{"formula": "rhombohedral VCaO2", "sg": "R-3m", "xc": "r2SCAN", "V/N [A^3/atom]": 11.5}
{"formula": "Hf2MnFe3", "sg": "P63/mmc", "xc": "r2SCAN with spin-orbit coupling in second variation", "orbital moment m_L of the most magnetic atom calculated with r²SCAN [Bohr magnetons]": -0.014}
{"formula": "tetragonal MgEu2F6", "sg": "I4/mmm", "xc": "r2SCAN", "remark": "the magnetic order is undecided", "largest atom-resolved magnetic moment [Bohr magnetons]": 6.77, "saturation magnetization [T]": 1.37, "energy by which FM order is favored over the best competing order [meV per magnetic atom]": 0.0}
{"formula": "In5BiSb4", "sg": "I-4", "xc": "HSE06", "calculated band gap [eV]": 0.00}